Computed values

GGA-PBEsol gives V2ScLaO8 in I-4m2, no. 119 a volume of 13.3 Å³/atom.
r²SCAN predicts that Al3As2Sb in I-4m2, no. 119 (-4.5% biaxial strain in (001), no Poisson relaxation) has a computed smallest direct gap of 1.617 eV.
r2SCAN+rVV10 gives PtV2S2Se4 in P3m1, no. 156 a density of states within about 0.2 eV of the Fermi level of 0.427 states/eV per atom, a spin polarisation near the Fermi level of 77.78 % and a largest spin moment on one atom of 1.363 μB.
GGA-PBEsol predicts that Fe2Mn3 in P4/mmm, no. 123 has a volume of 10.7 Å³/atom.
r²SCAN predicts that InNiAu2Cu in P3m1, no. 156 (with the lattice vectors of CuAu2AgIn) has a lowest optical phonon at the zone centre (negative if imaginary) of 42.31 cm⁻¹.
MACE-MPA-0 (machine-learned potential) gives Ni2LaB2 in C2/c, no. 15 a volume of 13.1 Å³/atom.
HSE gives ordered Cd0.25Zn0.75Te in R3m, no. 160 (+4.5% axial strain along [11-20] at fixed cross-section) a computed smallest direct gap of 1.692 eV.
MS-PBEl gives PdNi3La2As4 in C222, no. 21 (remark: doubtful: it includes the strain energy of another functional's geometry) a formation energy of -0.89 eV/atom.